When a surface N atom (bonded to 2 Si, and to C of the adsorbate; 0.4 Å below the adsorbate-free surface's top heavy atom) beside intact adsorbed CO2 on bare β-Si3N4(0001) (coverage 0.67 per nm²) is calculated with HSE06 ΔSCF on r2SCAN+rVV10 geometries (remark: its lab check passed, but had no case like this; the surface is metastable, as it has a lower form), the core-level N 1s binding energy (from the vacuum level of the adsorbate-free surface, calibrated to one measured line) is 404.71 eV and the core-level N 1s binding-energy shift (relative to the substrate's own line) is 2.05 eV.

We ran ωB97X-D3(BJ) on the complex of RuF4 with GeH3F produced in the gas-phase abstraction reaction between RuF5 and GeH3 (quintet) and found that its entropy at 298 K and 1 bar relative to the separated reactants is -126.6 J/(mol K), its total Hirshfeld charge on the first reactant's atoms is -0.35 e and its net spin population on the first reactant's atoms is 3.99.

When the overall reaction HfF4(g) + (4/3) Si3H8(g) = HfSi2(s) + 2 SiF2(g) + (16/3) H2(g) is calculated with optB88-vdW//rev-vdW-DF2 (remark: this method missed its lab check, putting depositions too far uphill), the electronic reaction energy is 2.25 eV, the reaction free energy with each gas at 1 bar (200 °C) is -0.60 eV, the reaction free energy with each gas at 1 bar (300 °C) is -1.14 eV and the reaction free energy with each gas at 1 bar (400 °C) is -1.67 eV.

We ran r2SCAN on HSE06 geometries on Ag_C in cubic diamond (carbon) (charge -1, spin 1, about C3v symmetry, nucleus: C with 4 C at 1.54 to 1.56 Å, 2.97 Å from the atom with the most spin, mean of 3 alike) and found that its net spin on the atom (in its Voronoi cell) is 0.015 electrons.

We ran GGA-PBEsol on Hf at the Σ5 (001) twist grain boundary in fcc Rh (one solute atom per 0.72 nm²) (remark: only its sign in r2SCAN was checked against measurements) and found that its Rice-Wang change in the work of separation per solute atom (negative if embrittling) (solute at its most stable site on either fracture surface) is 0.20 eV.

We ran HISS on N_O-H_i in β-gallium oxide (O site with Ga coordination number 3 and average bond distance 1.87 Å, supercell moment 1 μB for charge +1, 0 μB for charge 0, metastable atomic arrangement for charge 0) (remark: one charge is never the lowest (negative U)) and found that its mass-weighted displacement ΔQ between the charge states (+1/0) is 2.04 amu^½ Å and its largest displacement of an atom between the charge states (+1/0) is 0.17 Å.

When the reaction La-O-H* + GaMe3 → La-O-GaMe2* + CH4 (next cycle's ligand exchange; following O-H* + LaCp3 → O-La(C5H5)2* + CpH and then O-La(C5H5)2* + H2O → O-La(C5H5)(OH)* + CpH and then O-La(C5H5)(OH)* + H2O → O-La(OH)2* + CpH; the grafted La is bonded to two O and two OH of the surface) on α-cristobalite SiO2(101) surface with 4.9 single silanol groups/nm² (A_cell = 1.63 nm²) is calculated with rev-vdW-DF2//r2SCAN+rVV10 (remark: r2SCAN+rVV10 missed its lab check on barriers; the starting surface has a lower form), the activation barrier (from the adsorbed state) is 1.28 eV, the transition-state energy (relative to the separated reactants) is 0.12 eV and the reverse barrier (from the adsorbed products) is 1.30 eV.

When Ir(C2H4)2Cp adsorbed on Si-terminated IrSi(011) (axes b < a < c) is calculated with rev-vdW-DF2, the shortest bond from adsorbate Ir to surface Si is 2.43 Å, the shortest bond from adsorbate Ir to surface Ir is 3.04 Å, the shortest bond from adsorbate C to surface Ir is 2.18 Å and the shortest bond from adsorbate C to surface Si is 1.89 Å.

When the reaction Si-O + NH3 → Si-NH2 + H-O of one molecule with one Si-O bond in CaMgSi2O6 in non-crystalline form (local geometry of one site selected for a low transition state: Si–O 1.7 Å, Si–O–Si 126°, 5 O nearest neighbours at the attacked Si, 2 Si at the leaving O) is calculated with rev-vdW-DF2 on r2SCAN+rVV10 geometries (remark: barely checked against measurements; a learned potential made the glass; other bonds change too; probably about 0.2 eV too low, to judge by coupled cluster on molecules; the search is unsure in glasses with a metal), the transition-state energy (relative to the free gas and the empty glass) is 1.15 eV.

When N_O-Ta_Hf in monoclinic hafnium oxide (charge -1, spin 1/2, on the O site with 4 Hf at a mean 2.20 Å, about C1 symmetry, nucleus: Hf with 7 O at 2.05 to 2.24 Å, 3.44 Å from the atom with the most spin) is calculated with HSE (remark: hardly checked against measurements for such a metal; the isotropic part lacks core polarization), the principal ¹⁷⁷Hf hyperfine value (smallest in size) is 18.4 MHz, the principal ¹⁷⁷Hf hyperfine value (middle in size) is 19.4 MHz and the principal ¹⁷⁷Hf hyperfine value (largest in size) is 19.7 MHz.

We ran r2SCAN on HSE06 geometries on Fe on Y's site in cubic Y2O3 in Ia-3 (charge 0, spin 5/2, on the Y site with 6 O at a mean 2.28 Å, about S6 symmetry, nucleus: O with 1 Fe at 2.13 Å and 3 Y at 2.27 to 2.32 Å, 2.13 Å from the atom with the most spin, mean of 6 alike) and found that its quadrupole coupling eQVzz/h of ¹⁷O is -2.34 MHz and its net spin on the atom (in its Voronoi cell) is 0.120 electrons.

We ran HSE on Tc on Ge's site in diamond-cubic Ge in Fd-3m (in its lowest form at each charge) and found that its relaxation volume (charge -1, Fermi level at the valence band top) is -1.3 Å³, its relaxation volume (charge -1, Fermi level at the conduction band bottom) is -9.4 Å³, its slope of the formation energy with tensile biaxial strain in the (001) plane (charge -1, Fermi level at the valence band top) is 8 meV/% and its slope of the formation energy with tensile strain under uniaxial stress along [110] (charge -1, Fermi level at the valence band top) is 4 meV/%.